DFT results

## K$_{2}$BaThS$_{4}$ (P2/m), neutral Kr interstitial defect, relative to the pure elements, supercell of 32 atoms
DFT-r2SCAN results
ΔE$_{f}$: 1.96 eV

## TiCo$_{6}$Al$_{5}$ (Cmmm), neutral vacant Co site (next to 6 Al and 2 Ti), relative to the pure elements, supercell of 36 atoms
DFT-HSE06 results
remark: doubtful: it includes the strain energy of another functional's geometry
ΔE$_{f}$: 0.47 eV